We ran r²SCAN on Al$_{2}$NiPt [P4/mmm, #123] and found that its formation energy is -0.8 eV per atom.